Calculated properties

Q: What does HSE06+D3 give for CuAu-ordered CuAlSe2 in P-4m2 (remark: without LO-TO splitting)?
A: The highest Γ-point phonon frequency is 384 cm⁻¹.

Task: estimate the PBEsol result for Pb5SSe2Te2 in R3m (remark: without LO-TO splitting).
Answer: highest Γ-point phonon frequency 193 cm⁻¹

Q: What does PET-OMat-S (machine-learned potential) give for AlB3SbAs3 in Pm (remark: without LO-TO splitting)?
A: The highest Γ-point phonon frequency is 635 cm⁻¹.

Task: estimate the SevenNet-0 (machine-learned potential) result for Ba2AlTaO6 in P4/mmm (remark: without LO-TO splitting).
Answer: highest Γ-point phonon frequency 666 cm⁻¹

Task: estimate the r2SCAN result for AgCuAsO4 in I-4 (remark: doubtful: the result may have an error that comes from the set-up or the analysis; without LO-TO splitting).
Answer: highest Γ-point phonon frequency 790 cm⁻¹

Task: estimate the PBEsol result for 2H-YCuO2 in P6_3/mmc (+0.8% biaxial strain in the (10-10) plane) (remark: without LO-TO splitting).
Answer: highest Γ-point phonon frequency 716 cm⁻¹

Q: What does PBEsol give for Rb2InAlS4 in P2/m (remark: without LO-TO splitting)?
A: The highest Γ-point phonon frequency is 343 cm⁻¹.

Q: What does PBEsol give for Sr2Ni3 in P-3m1 (remark: without LO-TO splitting)?
A: The highest Γ-point phonon frequency is 273 cm⁻¹.

Q: What does PET-MAD-S 1.6 (machine-learned potential) give for CaCd2ZnS4 in R3m (on the lattice of CaCd2ZnSe4) (remark: without LO-TO splitting)?
A: The highest Γ-point phonon frequency is 290 cm⁻¹.

Task: estimate the SevenNet-0 (machine-learned potential) result for NaCaCO3F in P-6m2 (remark: without LO-TO splitting).
Answer: highest Γ-point phonon frequency 1400 cm⁻¹

Task: estimate the MACE-MPA-0 (machine-learned potential) result for RhSb in P6_3/mmc (remark: without LO-TO splitting).
Answer: highest Γ-point phonon frequency 182 cm⁻¹

Q: What does SevenNet-l3i5+D3(BJ) (machine-learned potential) give for dehydroxylated pyrophyllite (Al2Si4O11) in P-1 (+1.5% uniaxial strain along [010]) (remark: without LO-TO splitting)?
A: The highest Γ-point phonon frequency is 1095 cm⁻¹.

Task: estimate the PBEsol result for TiNbAu in P4/nmm (+2.4% uniaxial strain along [100], other dimensions held) (remark: without LO-TO splitting).
Answer: highest Γ-point phonon frequency 239 cm⁻¹

Task: estimate the PBEsol result for CaYIr4 in F-43m (+3% biaxial strain in the (001) plane) (remark: without LO-TO splitting).
Answer: highest Γ-point phonon frequency 231 cm⁻¹

Q: What does r2SCAN give for Na3Sr3P2Sb in P-62m (remark: without LO-TO splitting)?
A: The highest Γ-point phonon frequency is 219 cm⁻¹.

Q: What does PBEsol give for Al3N2As in I-4m2 (on the lattice of Al3N2P) (remark: without LO-TO splitting)?
A: The highest Γ-point phonon frequency is 651 cm⁻¹.

Q: What does PBEsol give for WPt3 in P6_3/mmc (remark: without LO-TO splitting)?
A: The highest Γ-point phonon frequency is 195 cm⁻¹.

Task: estimate the PET-OMat-S (machine-learned potential) result for SrEuCu2As2 in P-3m1 (remark: without LO-TO splitting).
Answer: highest Γ-point phonon frequency 204 cm⁻¹

Q: What does PBEsol give for Cs2LiSbCl6 in Fm-3m (remark: without LO-TO splitting)?
A: The highest Γ-point phonon frequency is 271 cm⁻¹.

Task: estimate the BEEF-vdW result for Pt2AuZn3 in P4/mmm (at 3 GPa) (remark: without LO-TO splitting).
Answer: highest Γ-point phonon frequency 208 cm⁻¹

Q: What does vdW-DF3-opt1 give for RbIBr2 in P6_3/mmc (remark: without LO-TO splitting)?
A: The highest Γ-point phonon frequency is 206 cm⁻¹.

Q: What does MACE-MPA-0 (machine-learned potential) give for rhombohedral GeTe (+1% uniaxial strain along [1-100]) (remark: without LO-TO splitting)?
A: The highest Γ-point phonon frequency is 139 cm⁻¹.
In experiments on unstrained GeTe (rhombohedral, R3m), the highest zone-centre phonon is 123 cm⁻¹ (A1 mode, Raman).

Q: What does MACE-MPA-0 (machine-learned potential) give for Al4NP2Sb in P-4m2 (-0.8% biaxial strain in the (110) plane) (remark: without LO-TO splitting)?
A: The highest Γ-point phonon frequency is 491 cm⁻¹.

Task: estimate the rVV10 result for TeSe2 in C2 (remark: doubtful: it relaxed to a cell whose proportions differ from the given one's by over 8%; without LO-TO splitting).
Answer: highest Γ-point phonon frequency 167 cm⁻¹